According to LDA, orthorhombic sodium ditungstate (space group Cmce, #64) (remark: of the electrons alone, at long wavelengths) has a refractive index of 1.84 and a birefringence of 0.226.
According to BLYP, olivine-type beryllium aluminum oxide (remark: of the electrons alone, at long wavelengths) has a refractive index of 1.76 and a birefringence of 0.00945. Measurements on it find a refractive index of 1.745 (chrysoberyl, at 589 nm) and a size of the birefringence of 0.009 (chrysoberyl, single crystal, natural gem).